Computed values

r2SCAN ΔSCF gives substitutional P (P_Ge) in diamond-cubic Ge (at the measured lattice, charge +1, atom: Ge with 1 P at 2.42 Å and 3 Ge at 2.46 to 2.47 Å, 2.4 Å from the defect) (remark: such values missed their lab check; one k-point can split like atoms by about 0.3 eV) a Ge 2p core-level shift (CLS) referenced to the ideal bulk crystal of 0.60 eV, an initial-state contribution to the Ge 2p core-level shift relative to the perfect crystal of 0.56 eV and a screening contribution to the Ge 2p binding-energy shift with respect to the pristine crystal of 0.04 eV.